Simulation summary

r2SCAN+rVV10 predicts that monoclinic (P21/c) Hf0.5Zr0.5O2 with Y on 6.25% of the cation sites, compensating vacancies on 1.56% of the O sites and uncompensated vacancies on 3.12% of the O sites (stress-free, one quasi-random Hf15Zr15Y2O61 cell) (remark: only r2SCAN+rVV10 found the lowest electronic state) has a density of 7.717 g/cm³.
r2SCAN+rVV10 predicts that ZrO$_{2}$:Nd (18.8 cat%) in the monoclinic P21/c phase with compensating V_O on 4.69% of sites (stress-free, one quasi-random Zr26Nd6O61 cell) has a density of 5.987 g/cm³ and an effective polar phonon frequency of 312 cm-1.
r2SCAN+rVV10 gives polar orthorhombic (Pca21) ZrO2 with Se on 6.25% of the anion sites (stress-free, Zr32O60Se4 cell) a density of 6.123 g/cm³ and an effective polar phonon frequency of 278 cm-1.
r2SCAN+rVV10 predicts that beryllium- and hafnium-codoped wurtzite AlN, with 25% and 25% of cation sites occupied, respectively (stress-free, one quasi-random Al24Be12Hf12N48 cell) has a density of 5.726 g/cm³, an effective polar phonon frequency (perpendicular to c) of 552 cm-1 and an effective polar phonon frequency (along c) of 402 cm-1.
PBEsol gives antisite disorder in OsAl [Pm-3m] (long-range order parameter 0.00, where 1 is ordered and 0 random) (remark: the lattice partly rebuilt itself on relaxing; a cell changed shape, which a film might not allow) a density of 12.7 g/cm³ and a volume change from the perfect crystal with as many sites (uncertain by 0.5 points or more) of 5.6 %.
PBEsol predicts that a random distribution of Ti on the Si sublattice of orthorhombic SiTi [Pnma] (6.2 per 100 lattice sites, or 12% of the Si sites) has a density of 4.38 g/cm³ and a volume change from the perfect crystal with as many sites (uncertain by 0.5 points or more) of 2.4 %.
r2SCAN+rVV10 predicts that wurtzite AlN:Si with 12.5% cation-site substitution and 4.17% of cation sites vacant for charge compensation (stress-free, one quasi-random Al40Si6N48 cell) has a density of 3.254 g/cm³, an effective polar phonon frequency (perpendicular to c) of 671 cm-1 and an effective polar phonon frequency (along c) of 608 cm-1.
r2SCAN+rVV10 predicts that monoclinic (P21/c) HfO2 with Ce on 12.5% of the cation sites (clamped to the polar phase's (111) plane at +2% biaxial strain, in its own lowest orientation, one quasi-random Hf28Ce4O64 cell) has a density of 9.984 g/cm³ and an effective polar phonon frequency of 320 cm-1.
PBEsol predicts that randomly distributed H interstitials in cubic Rh [Fm-3m] (5.8 per 100 lattice sites) has a density of 12.6 g/cm³ and a volume change from the perfect crystal with as many sites (uncertain by 0.5 points or more) of 1.1 %.
r2SCAN+rVV10 gives zinc- and tin-codoped wurtzite GaN, with 4.17% and 4.17% of cation sites occupied, respectively (stress-free, one quasi-random Ga44Zn2Sn2N48 cell) a density of 6.195 g/cm³, an effective polar phonon frequency (perpendicular to c) of 546 cm-1 and an effective polar phonon frequency (along c) of 523 cm-1.
r2SCAN+rVV10 predicts that monoclinic (P21/c) Hf0.5Zr0.5O2 with Cr on 6.25% of the cation sites and compensating vacancies on 1.56% of the O sites (stress-free, one quasi-random Hf15Zr15Cr2O63 cell) has a density of 7.757 g/cm³ and an effective polar phonon frequency of 349 cm-1.
r2SCAN+rVV10 gives Hf$_{0.5}$Zr$_{0.5}$O$_{2}$:Pb (9.38 cat%) in the monoclinic P21/c phase with compensating V_O on 4.69% of sites (stress-free, one quasi-random Zr15Hf14Pb3O61 cell) a density of 8.046 g/cm³ and an effective polar phonon frequency of 295 cm-1.
r2SCAN+rVV10 predicts that HfO$_{2}$ in the tetragonal P42/nmc structure with Y replacing 6.25% of the cations, charge-balanced by vacancies on 1.56% of the O sites (clamped to the polar phase's (111) plane at -2% biaxial strain, in its own lowest orientation, one quasi-random Hf30Y2O63 cell) (remark: the tetragonal cell is distorted, and is tetragonal only on average) has a density of 10.152 g/cm³ and an effective polar phonon frequency of 241 cm-1.
PBEsol predicts that disorder due to antisite defects in orthorhombic PtSi [Pnma] (long-range order parameter 0.90, where 1 is ordered and 0 random) (remark: the perfect host distorts too) has a density of 12.4 g/cm³ and a volume change from the perfect crystal with as many sites (uncertain by 0.5 points or more) of 0.5 %.
r2SCAN+rVV10 gives B-substituted wurtzite AlN (20.8% cation-site substitution) (stress-free, one quasi-random Al38B10N48 cell) a density of 3.341 g/cm³, an effective polar phonon frequency (perpendicular to c) of 660 cm-1 and an effective polar phonon frequency (along c) of 599 cm-1.
r2SCAN+rVV10 gives strontium- and hafnium-codoped wurtzite GaN, with 4.17% and 4.17% of cation sites occupied, respectively (stress-free, one quasi-random Ga44Sr2Hf2N48 cell) a density of 6.284 g/cm³, an effective polar phonon frequency (perpendicular to c) of 535 cm-1 and an effective polar phonon frequency (along c) of 499 cm-1.